DFT results

Calculations on an oxygen divacancy (VO–VO) in monoclinic InGaZnO₄ (IGZO) [P2/m] (ordered cations, at the O sites with nearest neighbours 3 In + 1 Zn (d_avg = 2.12 Å) and 3 In + 1 Zn (d_avg = 2.12 Å), spin moment 1 μB in the +1 charge state and 0 μB in the 0 charge state, with the 0 state in a metastable geometry) with DD-r2SCAN (remark: one charge is never the lowest (negative U); such values missed their lab check) yield an emission FWHM at 0 K for hole capture in charge state 0 of 0.41 eV. Calculations on the etch step (*O)2Si(OH)2 + HCl(g) → (*O)2SiCl(OH) + H2O(g) (HCl replacing OH) on hydroxylated low-quartz SiO₂(0001) with 9.7 geminal Si-OH per nm² (simulation cell with a 1.44 nm² cross-section parallel to the surface) with HSE06-D3(BJ)//r2SCAN+rVV10 (remark: r2SCAN+rVV10 missed its lab check on barriers; the saddle may be that of another motion) yield an activation energy E_a, referenced to the adsorbed state of 1.04 eV, an apparent activation barrier relative to the separated reactants of 0.71 eV and an E_TS − E_products(ads) of 0.83 eV. Calculations on the Hf vacancy (VHf) in monoclinic hafnia (charge -3, spin 1/2, about C1 symmetry, nucleus: Hf with 7 O at 2.03 to 2.28 Å, 2.05 Å from the atom with the most spin) with r2SCAN on HSE06 geometries (remark: this charge is never the stable one) yield a ∫(ρ↑ − ρ↓) dV over the atom's Voronoi cell of -0.013 electrons. Calculations on the reaction [C6H5N]H* + HfCl4 → [C6H5N]HfCl3* + HCl at a full inhibitor layer of aniline (bound by aniline → C6H6N* + ½ H2; 4.5 per nm²), less one molecule per cell, on bare TiN(100) (1.78 nm² cell, gas at 10 Pa) with transition-state theory on rev-vdW-DF2//r2SCAN+rVV10 (remark: not checked against measurements; from a constrained structure, not a true saddle; the products lie above the transition state; with estimated vibrations) yield a log10(r_net / s⁻¹) per site at 150 °C, competing reactions neglected of -11.2, a log10(r_net / s⁻¹) per site at 250 °C, competing reactions neglected of -8.8 and a log10(r_net / s⁻¹) per site at 350 °C, competing reactions neglected of -7.2.